Simulation summary

| Crystal | System | Functional | Remark | Reaction energy with the products still adsorbed, referenced to the separated reactants [eV] |
|---|---|---|---|---|
| bare Mo(110) | reaction Mo(cht)(CO)3 → Mo(cht)(CO)3* (between the inhibitors; Mo(cht)(CO)3 = tricarbonyl(cycloheptatriene)molybdenum) at a full inhibitor layer of ethanol (bound by EtOH → C2H5O* + ½ H2; 5.9 per nm²), less one molecule per cell,, 1.54 nm² cell | r2SCAN+rVV10 | not checked against measurements; the inhibitors move aside, over an unknown barrier; the reference layer relaxed to a lower form | -4.34 |
| pristine Ru(0001) | reaction Si(nBu)(OH)3 → Si(nBu)(OH)2* + OH* (Si(nBu)(OH)3 = butyltrihydroxysilane), simulation cell cross-section 1.01 nm² | optB88-vdW//r2SCAN+rVV10 | not checked against measurements | -1.55 |